Compound	Space group	Method	Total magnetic moment per atom [μ_B/atom]
Ag$_{7}$Cd$_{4}$MnSi$_{4}$S$_{16}$	P1	r2SCANh	0.14
Mg$_{2}$WO$_{5}$	Cmcm	DFT-HSE06	0.00
Ta2MnOs	Fm-3m	DFT-r2SCAN	0.00
K$_{3}$As$_{2}$Te$_{4}$	C2/c	DFT-r2SCAN	0.00
YZr$_{4}$N$_{4}$	I4/m	DFT-r2SCAN	0.00
Ba$_{7}$CdTa$_{32}$O$_{88}$	P312	DFT-r2SCAN	0.00
ordered AgIn$_{0.5}$Ga$_{0.5}$TeSe	C2	r2SCAN+rVV10	0.00
BaV$_{2}$O$_{6}$	C222	r2SCAN+rVV10	0.00
MgAg$_{2}$Cd$_{2}$	C2/m	DFT-r2SCAN	0.00
Sr$_{4}$Sn$_{11}$MoO$_{16}$	P1	DFT-r2SCAN	0.12
ordered Ag$_{2}$CdSn$_{0.25}$Si$_{0.75}$S$_{4}$	I$\bar{4}$m2	r2SCANh	0.00
ZnNi$_{2}$O$_{4}$	I4$_{1}$/a	r2SCAN+U	0.29
FeZrF$_{6}$	R$\bar{3}$	r2SCAN+rVV10	0.00
TiB	Pnma	r2SCAN+rVV10	0.00
Pb$_{4}$SBr$_{6}$	Cm	r2SCAN+rVV10	0.00
ordered AgCuAl$_{2}$Te$_{3.75}$Se$_{0.25}$	P1	HSEsol	0.00